| crystal | symmetry | case | method | remark | result |
|---|---|---|---|---|---|
| osmium | P6₃/mmc | vacancy-mediated Co diffusion, on the Os sublattice, in a pair with one Os vacancy | optB86b-vdW on r²SCAN geometries | the same calculation in r2SCAN missed its lab check on differences between solutes | activation energy of diffusion with equilibrium vacancies 5.89 eV; activation energy of diffusion at a fixed vacancy concentration 2.58 eV |
| C at the Ir(111)/α-quartz SiO₂(0001) coincidence interface with O-terminated SiO₂ | - | substitution at the most open Ir site, coverage one solute per 0.83 nm², 13 and 4 surface cells matched, relative rotation 13.9°, SiO₂ strained -0.4% and -0.4% | r2SCAN | not checked against measurements; an idealized interface, with no sites tried inside the SiO2; the partner has distorted; a lower, rearranged form isn't counted; the solute relaxes over 1 Å off that site | segregation energy relative to an interstitial site in bulk Ir (negative = favorable segregation) -0.88 eV |
| an extra Zn atom in amorphous Ta2O5 | - | charge +2, mean over cells | r2SCAN | a learned potential made the glass | Bader charge on the zinc (Zn) atom at the migration transition state 1.36 e; total magnetic moment at the transition state of migration 0 Bohr magnetons; shortest interatomic distance to Zn at the migration transition state 1.94 angstrom; strain energy of the glass at the transition state of migration 2.18 eV |
| unsupported 3-cation-layer ZrO₂ (111) slab cleaved from the monoclinic P21/c phase | - | before adsorption | HSE06 on r²SCAN+rVV10 geometries | not checked against measurements; the k-mesh can miss a band edge | ionisation energy (mean of both faces) 7.76 eV; E_vac − E_CBM averaged over both faces 2.45 eV; calculated energy gap (counting any surface states) 5.3 eV |